Relaxed structures from a DFT study of an O vacancy holding one H in amorphous Ga-Sn oxide (Ga:Sn = 1:1)

They can include metastable forms and reference structures, such as a clean host or a free molecule. Learned potentials proposed many of the starting structures, and made any amorphous part.

A periodic cell (Ga28HO97Sn28, charge +1), relaxed in HSE06:
154
Lattice="12.3987 0 0 0 12.3987 0 0 0 12.3987" pbc="T T T"
O 0.548 10.816 0.103
O 12.077 5.834 0.186
Sn 3.428 9.876 0.29
Ga 11.311 9.974 0.347
O 9.349 4.856 0.451
Ga 2.991 4.426 0.618
Sn 1.126 7.267 0.595
O 1.316 3.616 0.785
Sn 6.183 0.681 0.91
O 11.248 3.061 0.866
Ga 1.32 12.235 0.908
Sn 9.288 2.726 0.953
O 9.498 0.655 1.078
O 6.995 9.561 1.078
O 7.342 2.378 1.238
Ga 5.796 8.092 1.291
O 11.959 8.443 1.307
O 7.11 5.119 1.446
O 2.23 8.709 1.399
O 2.877 11.434 1.516
O 4.94 2.072 1.783
Sn 12.259 4.623 1.828
O 4.422 4.656 1.76
Ga 6.065 3.609 1.907
O 8.865 7.734 1.875
O 0.373 0.869 2.033
O 4.698 9.735 2.128
O 1.372 5.945 2.245
O 11.049 10.673 2.159
Sn 8.897 5.713 2.38
Ga 9.813 11.947 2.524
Sn 6.4 10.829 2.714
O 9.238 3.708 2.891
O 10.932 5.854 2.86
O 5.567 7.167 2.88
Sn 12.145 9.298 3.088
O 8.488 10.763 3.177
Ga 3.941 2.08 3.273
Ga 4.829 5.515 3.326
O 2.54 3.22 3.406
Sn 3.182 10.659 3.38
Sn 1.111 1.878 3.502
O 12.133 3.406 3.48
Sn 8.621 8.709 3.59
O 10.069 0.848 3.723
O 1.025 10.712 3.7
O 2.87 0.607 3.759
O 6.065 4.138 3.767
Ga 1.956 6.514 3.916
O 6.741 9.196 4.041
O 0.569 7.785 4.057
O 4.973 11.45 4.06
O 8.358 6.707 4.211
O 10.533 8.549 4.212
Ga 10.48 3.562 4.31
O 3.273 8.812 4.321
O 3.628 6.219 4.439
O 5.18 1.792 4.594
Ga 5.206 8.092 4.56
Sn 11.464 6.614 4.791
Ga 6.6 2.994 5.186
O 0.911 5.644 5.237
O 0.577 1.133 5.272
O 10.364 5.097 5.372
O 7.796 1.512 5.505
O 2.834 11.171 5.485
Sn 4.234 0.304 5.556
Sn 9.766 0.6 5.606
Sn 0.682 11.515 5.603
O 10.316 2.513 5.858
Ga 7.653 6.099 5.857
O 5.883 6.676 5.862
O 11.109 11.527 5.929
O 7.88 4.285 5.969
O 4.93 9.182 6.121
O 0.826 9.583 6.21
Sn 2.885 9.226 6.327
O 3.193 1.709 6.668
O 11.391 7.302 6.715
Ga 1.731 5.067 6.756
O 5.878 2.643 6.907
O 3.524 4.776 6.944
O 5.632 12.059 6.926
Ga 1.265 1.595 7.005
Ga 9.297 3.596 6.995
O 0.991 3.395 7.16
O 2.851 7.383 7.187
O 8.737 12.218 7.152
Sn 7.103 1.088 7.374
O 8.554 6.793 7.437
Ga 11.98 8.938 7.399
O 1.424 12.199 7.388
Ga 4.204 3.121 7.452
O 7.735 9.72 7.592
Sn 4.687 6.464 7.658
Sn 5.641 10.053 7.739
Ga 10.331 6.291 7.874
O 10.58 4.475 8.016
O 3.498 10.209 8.013
O 8.465 2.511 8.227
Ga 9.163 10.771 8.227
O 10.454 9.444 8.265
O 11.974 1.625 8.36
O 5.847 8.006 8.419
O 0.943 5.529 8.455
Ga 7.686 8.083 8.548
O 5.607 5.015 8.562
O 0.843 8.871 8.733
Sn 12.306 3.612 8.854
Ga 2.423 11.44 8.898
O 4.151 2.838 9.248
O 6.757 1.065 9.341
Sn 1.657 7.194 9.255
O 11.004 6.842 9.51
O 6.11 10.617 9.518
Ga 11.721 0.236 9.559
O 3.531 6.764 9.591
O 9.886 11.894 9.632
O 3.626 0.208 9.683
O 0.744 11.486 9.691
Ga 7.866 2.501 9.979
O 1.316 2.737 10.148
Ga 10.381 8.522 10.06
O 8.498 8.749 10.093
Ga 5.088 4.183 10.163
O 8.72 5.543 10.387
Sn 5.587 12.2 10.433
O 11.504 3.981 10.652
Ga 0.876 9.909 10.744
Sn 3.172 1.885 10.768
O 6.757 3.61 10.886
O 11.452 9.697 10.887
O 2.709 10.124 10.855
O 1.114 7.883 11.071
O 11.427 0.844 11.298
O 9.053 2.089 11.326
O 5.407 5.634 11.31
Sn 10.513 5.703 11.27
Ga 4.07 6.826 11.34
Sn 9.354 0.033 11.543
O 3.739 3.603 11.575
O 4.971 1.182 11.706
O 7.331 12.304 11.715
Sn 0.188 2.459 11.849
Sn 7.341 5.393 11.788
O 10.072 7.641 11.824
O 1.802 1.147 12.074
O 5.1 10.993 12.119
O 2.674 6.104 12.307
O 7.057 7.308 12.348
O 4.589 8.266 12.287
Sn 8.456 8.691 12.325
H 5.867 10.42 12.307
O 9.484 10.479 12.382

A periodic cell (Ga28HO97Sn28, charge +1), relaxed in r2SCAN:
154
Lattice="12.3987 0 0 0 12.3987 0 0 0 12.3987" pbc="T T T"
O 0.557 10.864 0.108
O 12.141 5.894 0.223
Sn 3.557 10.019 0.21
Ga 11.314 10.014 0.345
O 9.359 4.865 0.451
Ga 3.005 4.477 0.573
Sn 1.193 7.359 0.673
Sn 6.086 0.533 0.801
O 1.351 3.655 0.808
Sn 9.282 2.718 0.942
O 11.26 3.095 0.902
Ga 1.347 12.255 0.955
O 9.528 0.658 1.06
O 7.334 2.283 1.228
Ga 5.787 8.116 1.298
O 11.992 8.5 1.316
O 7.126 9.462 1.327
O 7.106 5.065 1.441
O 2.33 8.861 1.42
O 2.908 11.487 1.577
O 4.438 4.56 1.73
O 4.915 1.965 1.763
Ga 6.08 3.518 1.844
Sn 12.321 4.682 1.867
O 8.964 7.693 1.889
O 0.383 0.939 2.024
O 4.717 9.658 2.123
O 10.963 10.689 2.141
O 1.456 6.037 2.304
Sn 8.895 5.693 2.394
Ga 9.74 11.97 2.531
Sn 6.368 10.809 2.762
O 9.204 3.686 2.92
O 10.942 5.841 2.892
O 5.578 7.106 2.861
Sn 11.982 9.312 3.14
Ga 3.858 2.063 3.193
Ga 4.827 5.443 3.278
Sn 3.06 10.361 3.267
O 8.469 10.815 3.322
O 2.543 3.267 3.436
O 12.146 3.458 3.529
Sn 1.076 1.915 3.557
Sn 8.561 8.706 3.569
O 0.929 10.714 3.645
O 10.109 0.887 3.701
O 6.036 4.029 3.746
O 2.801 0.68 3.861
H 5.868 1.026 3.972
Ga 2.066 6.735 3.974
O 0.483 7.808 4.036
O 4.811 11.354 4.031
O 6.702 9.162 4.131
O 8.33 6.681 4.217
Ga 10.465 3.548 4.317
O 3.033 8.581 4.31
O 10.445 8.555 4.289
O 5.264 1.593 4.475
O 3.731 6.171 4.481
Ga 5.269 7.912 4.607
Sn 11.491 6.582 4.827
Ga 6.723 3.1 5.201
O 0.997 5.737 5.247
O 0.472 1.124 5.295
O 7.764 1.508 5.421
O 10.379 5.067 5.414
O 2.73 11.011 5.398
Sn 4.051 0.165 5.534
Sn 9.757 0.58 5.578
Sn 0.636 11.485 5.58
O 10.313 2.494 5.872
Ga 7.732 6.122 5.907
O 5.946 6.618 5.914
O 11.062 11.479 5.943
O 7.94 4.304 6.01
O 4.819 9.08 6.055
O 0.737 9.539 6.191
Sn 2.78 9.132 6.344
O 3.17 1.703 6.58
O 5.832 2.637 6.785
Ga 1.765 5.116 6.771
O 11.402 7.261 6.762
O 5.57 12.017 6.839
Ga 1.201 1.585 7.011
Ga 9.35 3.581 7.042
O 3.553 4.759 6.953
O 1.022 3.411 7.149
O 8.679 12.198 7.096
O 2.795 7.288 7.192
Sn 7.048 1.067 7.311
O 1.478 12.18 7.333
Ga 4.171 3.078 7.409
Ga 11.943 8.916 7.43
O 8.579 6.801 7.491
O 7.715 9.703 7.565
Sn 4.691 6.427 7.681
Sn 5.601 10.012 7.669
Ga 10.343 6.287 7.95
O 3.469 10.173 7.963
O 10.597 4.469 8.077
O 8.427 2.489 8.193
Ga 9.139 10.774 8.2
O 11.983 1.627 8.323
O 10.419 9.431 8.28
O 5.83 8.002 8.402
O 0.963 5.51 8.498
O 5.689 5.032 8.589
Ga 7.673 8.095 8.579
O 0.86 8.879 8.727
Sn 12.353 3.625 8.879
Ga 2.43 11.403 8.909
O 4.172 2.843 9.201
O 6.727 1.02 9.277
Sn 1.628 7.193 9.319
Ga 11.716 0.245 9.539
O 11.082 6.877 9.547
O 6.031 10.561 9.475
O 3.62 0.221 9.615
O 3.53 6.764 9.6
O 9.881 11.918 9.579
O 0.732 11.494 9.655
Ga 7.827 2.444 9.96
O 1.32 2.694 10.149
Ga 10.376 8.548 10.087
O 8.486 8.772 10.111
Ga 5.098 4.19 10.154
O 8.772 5.603 10.379
Sn 5.554 12.155 10.416
Sn 3.201 1.889 10.742
O 11.553 3.998 10.693
Ga 0.882 9.955 10.767
O 2.727 10.181 10.783
O 6.778 3.619 10.862
O 11.452 9.752 10.879
O 1.141 7.957 11.13
O 11.44 0.841 11.287
O 9.068 2.102 11.289
O 5.424 5.645 11.32
Sn 10.563 5.73 11.311
Ga 4.128 6.885 11.328
Sn 9.363 0.038 11.518
O 3.693 3.676 11.495
O 5.066 1.353 11.558
O 7.352 12.3 11.652
Sn 7.372 5.396 11.774
O 10.101 7.681 11.841
Sn 0.207 2.451 11.895
O 1.853 1.16 12.108
O 4.661 8.357 12.215
O 5.053 11.272 12.203
O 2.747 6.201 12.36
O 7.067 7.309 12.372
Sn 8.458 8.704 12.361
O 9.472 10.494 12.372

A periodic cell (Ga28HO97Sn28, charge +1), relaxed in HSE06:
154
Lattice="12.3987 0 0 0 12.3987 0 0 0 12.3987" pbc="T T T"
O 0.533 10.883 0.097
O 12.129 5.897 0.227
Sn 3.559 10.006 0.221
Ga 11.311 10.003 0.344
O 9.371 4.851 0.463
Ga 3.013 4.469 0.574
Sn 1.195 7.35 0.665
Sn 6.095 0.523 0.8
O 1.345 3.671 0.797
Sn 9.293 2.71 0.941
O 11.266 3.092 0.894
Ga 1.344 12.259 0.944
O 9.536 0.648 1.055
O 7.352 2.275 1.23
Ga 5.792 8.107 1.293
O 12.008 8.503 1.318
O 7.117 9.454 1.299
O 7.12 5.049 1.438
O 2.326 8.845 1.393
O 2.883 11.46 1.581
O 4.447 4.538 1.735
O 4.949 1.948 1.779
Ga 6.099 3.504 1.859
Sn 12.319 4.683 1.859
O 8.943 7.676 1.888
O 0.405 0.931 2.042
O 4.709 9.658 2.127
O 10.96 10.674 2.139
O 1.434 6.047 2.305
Sn 8.906 5.684 2.387
Ga 9.728 11.946 2.523
Sn 6.363 10.792 2.743
O 9.222 3.69 2.915
O 10.944 5.83 2.896
O 5.579 7.104 2.853
Sn 11.99 9.312 3.132
Ga 3.871 2.048 3.19
Ga 4.835 5.441 3.267
Sn 3.071 10.385 3.283
O 8.456 10.778 3.285
O 2.552 3.245 3.419
O 12.154 3.452 3.514
Sn 1.088 1.915 3.554
Sn 8.56 8.689 3.558
O 10.062 0.85 3.706
O 0.927 10.7 3.672
O 6.038 4.024 3.753
O 2.815 0.678 3.863
H 5.871 1.019 3.986
Ga 2.059 6.741 3.97
O 0.479 7.816 4.043
O 4.819 11.36 4.024
O 6.705 9.147 4.107
O 8.333 6.673 4.211
Ga 10.481 3.574 4.314
O 10.444 8.549 4.259
O 3.031 8.609 4.313
O 5.268 1.587 4.481
O 3.733 6.195 4.45
Ga 5.264 7.914 4.601
Sn 11.495 6.593 4.823
Ga 6.728 3.107 5.216
O 0.498 1.127 5.287
O 0.999 5.756 5.257
O 7.764 1.52 5.445
O 10.396 5.084 5.407
O 2.736 11.028 5.402
Sn 4.058 0.17 5.531
Sn 9.757 0.591 5.583
Sn 0.639 11.49 5.588
O 10.302 2.501 5.856
Ga 7.728 6.129 5.904
O 5.942 6.625 5.911
O 7.945 4.313 6.02
O 11.075 11.516 5.952
O 4.827 9.1 6.051
O 0.753 9.559 6.22
Sn 2.791 9.147 6.34
O 3.181 1.701 6.582
O 5.831 2.636 6.79
Ga 1.761 5.115 6.774
O 11.385 7.274 6.751
O 5.571 12.023 6.834
O 3.548 4.766 6.947
Ga 1.211 1.595 7.004
Ga 9.344 3.567 7.049
O 8.688 12.214 7.099
O 1.026 3.416 7.166
O 2.829 7.312 7.188
Sn 7.043 1.067 7.316
O 1.474 12.194 7.333
Ga 4.172 3.088 7.411
Ga 11.95 8.911 7.438
O 8.574 6.814 7.485
O 7.708 9.737 7.596
Sn 4.689 6.441 7.673
Sn 5.592 10.021 7.67
Ga 10.337 6.286 7.937
O 3.463 10.19 7.954
O 10.6 4.467 8.063
O 8.414 2.485 8.2
Ga 9.157 10.791 8.197
O 12 1.64 8.34
O 10.424 9.44 8.282
O 5.833 8.011 8.377
O 0.968 5.521 8.5
O 5.657 5.039 8.581
Ga 7.671 8.113 8.572
O 0.857 8.85 8.73
Sn 12.354 3.63 8.883
Ga 2.423 11.417 8.899
O 4.162 2.846 9.203
O 6.721 1.005 9.276
Sn 1.638 7.188 9.328
O 11.046 6.867 9.546
O 5.976 10.564 9.477
O 3.603 0.224 9.639
Ga 11.726 0.257 9.551
O 3.531 6.777 9.604
O 0.724 11.479 9.642
O 9.891 11.921 9.596
Ga 7.817 2.429 9.968
Ga 5.097 4.19 10.149
Ga 10.369 8.54 10.087
O 8.482 8.75 10.118
O 1.321 2.715 10.158
O 8.766 5.584 10.412
Sn 5.539 12.153 10.427
Sn 3.199 1.895 10.746
O 11.556 4.015 10.686
O 6.777 3.623 10.85
Ga 0.884 9.957 10.777
O 2.719 10.18 10.811
O 11.462 9.717 10.887
O 1.149 7.937 11.127
O 11.442 0.871 11.283
O 9.055 2.085 11.296
O 5.426 5.643 11.313
Sn 10.553 5.728 11.318
Ga 4.126 6.879 11.333
Sn 9.356 0.033 11.522
O 3.697 3.67 11.495
O 5.061 1.344 11.564
O 7.347 12.298 11.652
Sn 7.362 5.387 11.782
O 10.089 7.673 11.845
Sn 0.209 2.468 11.886
O 1.848 1.177 12.108
O 4.659 8.348 12.223
O 5.036 11.279 12.211
O 2.754 6.193 12.372
O 7.07 7.296 12.373
Sn 8.451 8.691 12.353
O 9.471 10.48 12.353
